Simulation summary

We ran BEEF-vdW on As substituting for Te (site 2 of 5) in Pb2Sn8Se5Te5 [P1] (1 in 10) and found that its substitution energy is 0.63 eV.
When Ga3InAsSb3 [No. 25] is calculated with HSE, the calculated widest gap near the Fermi level is 0.363 eV and the calculated gap between filled and empty levels is 0.363 eV.
We ran GGA-PBEsol on MoW3V3 [No. 2] and found that its lowest optical phonon at the zone centre (negative if imaginary) is 128.0 cm⁻¹.
When a (100) film of ZrIrSi (about 13 Å thick, with Ge for the outermost Si) is calculated with optB88-vdW, the work function is 4.57 eV.
We ran HSE on a neutral C vacancy in SnSi3C2Ge2 [Fmm2] (32-atom cell, from the pure elements) (remark: doubtful: it includes the strain energy of another functional's geometry) and found that its formation energy is -0.16 eV.
When RbAgGaF6 [C2] is calculated with OFR2, the density of states within about 0.2 eV of the Fermi level is 0.619 states/eV per atom.
We ran r2SCAN+SOC on a (100) slab of CuPd2Hf [No. 59] (film 4.5 angstroms in thickness) (remark: doubtful: it includes the strain energy of another functional's geometry) and found that its surface energy is 1.61 J/m2.
We ran GGA-PBEsol on a (100) slab of VCsS3 [No. 2] (film 10.3 angstroms in thickness) and found that its surface energy is 0.22 J/m2.
We ran MEAM (force field) on the (100) surface of FeNi4 [C2/m] (10.7 Å film) and found that its surface energy is 2.00 J/m2.
We ran r²SCAN on the (100) surface of TiCo2Al [Imm2] (9.2 Å film) (remark: doubtful: a missing or small moment may come from starting with too little spin, or none) and found that its work function is 4.43 eV.
When a (11-20) slab of Zr4GeC2S [No. 187] (film 5.0 angstroms in thickness) is calculated with r²SCAN, the work function is 3.20 eV.
When a (110) slab of HgCu2SiS2Se2 [No. 42] (film 13.9 angstroms in thickness) is calculated with r²SCAN, the mean distance to the nearest neighbour is 2.279 Å, the distance between the film's outermost nuclei is 13.70 Å and the shortest distance between two atoms is 2.051 Å.
When Nb substituting for Lu (site 2 of 2) in Lu2SiO5 [P21/c] (1 in 8) is calculated with HSE (remark: doubtful: two programs disagree under PBEsol), the largest spin moment on one atom is 1.193 μB.
When substitutional platinum on the cobalt site (site 2 of 2) in Al4CuNiCo2 [No. 25] (1 out of 8) is calculated with N12, the density of states within about 0.4 eV of the Fermi level is 0.409 states/eV per atom.
When a neutral sulfur-site vacancy (next to 1 Sn and 2 Ta) in a sheet of TaSn2TiS8 (calculated in a cell of 36 atoms) is calculated with r²SCAN, the height between the outermost atoms is 3.355 Å, the mean outward shift of the defect site's first shell of neighbours is 0.462 Å and the largest shift of a host atom is 0.587 Å.
When a (100) slab of AlMo [No. 129] (film 9.6 angstroms in thickness) is calculated with vdW-DF-cx, the calculated band gap is 0.00 eV.
We ran HSE on Pd3AsSe [C2/m] and found that its calculated band gap is 0.00 eV.
We ran r²SCAN on InAlGaP2As [C2] and found that its volume is 22.9 Å³/atom.
When a (101) slab of AlMn [No. 123] (film 6.4 angstroms in thickness) is calculated with r²SCAN, the net magnetic moment is 1.50 μB/atom.
We ran HSE03 on a neutral arsenic-site vacancy (site 3 of 4) in As8Te3 [No. 12] (calculated in a cell of 33 atoms) and found that its density of states within about 0.4 eV of the Fermi level is 0.291 states/eV per atom.
We ran PET-OMAD-S (machine-learned potential) on SrAuCuSi2 [I-4m2] and found that its elastic constant C44 is 62.72 GPa, its Poisson's ratio (Hill average) is 0.260, its longitudinal speed of sound in a polycrystal is 4.647 km/s, its transverse speed of sound in a polycrystal is 2.645 km/s and its elastic Debye temperature is 333.5 K.
When a (100) slab of Al4Pu [No. 74] (film 6.6 angstroms in thickness) is calculated with GGA-PBEsol (remark: not the ground state), the work function is 3.66 eV.
We ran HSE03+SOC on a sheet of HfTeSe4 [C2/m] (3 layers) and found that its calculated band gap is 0.94 eV.
When the (11-20) surface of Na2Li2SrP2 [R-3m] (8.8 Å film) is calculated with HSE, the calculated smallest direct gap is 1.507 eV.